Calculated properties

With ωB97X-D3(BJ), we obtain for gaseous ZrH3(SH)⁻ (doublet, anion of: trihydrido(sulfanyl)zirconium) a Zr-H distance (center to ligand) of 1.932 Å, a Zr-S distance of 2.494 Å, a smallest H-Zr-H angle of 104 degrees, a largest H-Zr-H angle of 117 degrees, a smallest H-Zr-S angle of 106 degrees and a largest H-Zr-S angle of 120 degrees. With ωB97X-D3(BJ), we obtain for gaseous Rh(C4H6)⁺ (singlet, cation of: (butadiene)rhodium) a Hirshfeld charge on the Rh atom of 0.62 e and a Hirshfeld charge on the butadiene ligand of 0.38 e.